Calculated properties

[r2SCAN on HSE06 geometries] β-Si3N4, Mg at the Si position adjacent to Ge at the Si position, charge -1, spin 1/2, about Cs symmetry, nucleus: Mg with 4 N at 1.92 to 2.00 Å, part of the defect, 2.0 Å from the atom with the most spin (remark: the isotropic part lacks core polarization): isotropic part of the ²⁵Mg hyperfine tensor = 2.81 MHz, axial component b of the ²⁵Mg hyperfine tensor (A∥ = A_iso + 2b) = -0.14 MHz
[r2SCAN on HSE06 geometries] rock-salt MgO, O vacancy defect adjacent to N at the O position, charge 0, spin 1/2, about C2v symmetry, nucleus: Mg with 5 O at 2.02 to 2.09 Å, with the most spin, mean of 2 alike (remark: the isotropic part lacks core polarization): isotropic part of the ²⁵Mg hyperfine tensor = -13.2 MHz, axial component b of the ²⁵Mg hyperfine tensor (A∥ = A_iso + 2b) = -1.66 MHz
[DD-PBE0 on HSE06 geometries] monoclinic HfO2 (space group P21/c), Mg on Hf's site next to Si on Hf's site, charge -1, spin 1/2, about C1 symmetry, nucleus: Mg with 6 O at 2.06 to 2.30 Å, part of the defect, 3.1 Å from the atom with the most spin (remark: this charge is never the stable one; the isotropic part lacks core polarization): isotropic part of the ²⁵Mg hyperfine tensor = 0.08 MHz, axial component b of the ²⁵Mg hyperfine tensor (A∥ = A_iso + 2b) = -0.12 MHz
[DD-PBE0 on HSE06 geometries] bixbyite In2O3 (space group Ia-3), Mg on In's site next to N on O's site, charge +2, spin 1, on the In site with 6 O at a mean 2.19 Å, about C1 symmetry, nucleus: Mg with 5 O at 1.99 to 2.16 Å and 1 N at 2.33 Å, part of the defect, 2.33 Å from the atom with the most spin (remark: the isotropic part lacks core polarization): isotropic part of the ²⁵Mg hyperfine tensor = 1.86 MHz, axial component b of the ²⁵Mg hyperfine tensor (A∥ = A_iso + 2b) = -0.16 MHz
[DFT-HSE06] theta-Al2O3, Mg at the Al position, charge +1, spin 1, on the Al site with 6 O at a mean 1.93 Å, about Cs symmetry, nucleus: Mg with 6 O at 1.94 to 2.12 Å, part of the defect, 2.11 Å from the atom with the most spin (remark: the isotropic part lacks core polarization): isotropic part of the ²⁵Mg hyperfine tensor = 1.87 MHz, axial component b of the ²⁵Mg hyperfine tensor (A∥ = A_iso + 2b) = 0.12 MHz
[DFT-HSE06] 4H-SiC, P at the C position adjacent to Mg at the Si position, 4H polytype, charge +1, spin 1, on the quasi-cubic site of C and the quasi-cubic site of Si, about Cs symmetry, nucleus: Mg with 4 C at 2.02 to 2.44 Å and 1 P at 2.36 Å, part of the defect, 2.11 Å from the atom with the most spin (remark: the isotropic part lacks core polarization): isotropic part of the ²⁵Mg hyperfine tensor = -3.18 MHz, axial component b of the ²⁵Mg hyperfine tensor (A∥ = A_iso + 2b) = -1.47 MHz
[DFT-HSE06] B4 ZnO, Mg at the Zn position adjacent to Li at the Zn position, charge 0, spin 1/2, about Cs symmetry, nucleus: Mg with 4 O at 1.93 to 1.97 Å, part of the defect, 3.28 Å from the atom with the most spin (remark: the isotropic part lacks core polarization): isotropic part of the ²⁵Mg hyperfine tensor = 0.18 MHz, axial component b of the ²⁵Mg hyperfine tensor (A∥ = A_iso + 2b) = -0.09 MHz
[r2SCAN on HSE06 geometries] InGaZnO4 (space group P2/m), W at the In position adjacent to Mg at the Zn position, Ga and Zn ordered in rows, charge +1, spin 1, on the In site with 6 O at a mean 2.19 Å, about C1 symmetry, nucleus: Mg with 5 O at 1.96 to 2.21 Å, part of the defect, 3.57 Å from the atom with the most spin (remark: sensitive to the k-mesh; the isotropic part lacks core polarization): isotropic part of the ²⁵Mg hyperfine tensor = -0.41 MHz, axial component b of the ²⁵Mg hyperfine tensor (A∥ = A_iso + 2b) = -0.11 MHz
[DFT-HSE06] hexagonal BN, N vacancy defect adjacent to Mg at the B position, at the measured lattice, charge -1, spin 1/2, about Cs symmetry, nucleus: Mg with 3 N at 1.91 to 2.34 Å, part of the defect, 2.36 Å from the atom with the most spin (remark: the isotropic part lacks core polarization): isotropic part of the ²⁵Mg hyperfine tensor = -30.0 MHz, axial component b of the ²⁵Mg hyperfine tensor (A∥ = A_iso + 2b) = -1.73 MHz
[DFT-HSE06] monoclinic ZrO2 (space group P2_1/c), Nb at the Zr position adjacent to Mg at the Zr position, charge -2, spin 1/2, about C1 symmetry, nucleus: Mg with 6 O at 2.04 to 2.28 Å, part of the defect, 3.16 Å from the atom with the most spin (remark: the isotropic part lacks core polarization): isotropic part of the ²⁵Mg hyperfine tensor = -1.47 MHz, axial component b of the ²⁵Mg hyperfine tensor (A∥ = A_iso + 2b) = -0.16 MHz